When diffusion of interstitial Pt in zirconium(IV) silicate (ZrSiO4) [I41/amd] (zircon-type, q=+2) is calculated with HSE06, the migration barrier along [0 0 1] is 1.13 eV. We ran r2SCAN+rVV10 on a learned potential's paths on vacancy-mediated Se self-diffusion in alpha-stannous selenide [Pnma] (ion charge: -2, path: the easiest) and found that its Em is 0.67 eV.